ordered PtS$_{0.5}$Se$_{0.75}$Te$_{0.75}$ (space group Pm, #6), Se$_{Te}^{0}$ (site 3 of 3), simulation box of 24 atoms; rev-vdW-DF2; electronic DOS in a window of about ±0.4 eV centered on the Fermi energy 0.288 states/eV per atom
AgSr$_{2}$, film, in (101) orientation,, about 10 Å thick, with lanthanum in place of the outermost strontium; DFT-PBEsol; mean NN distance 3.119 angstrom; z$_{max}$ − z$_{min}$ of the atomic positions 8.079 angstrom; first-neighbor distance from a substitutional site to the film's host atoms 2.997 angstrom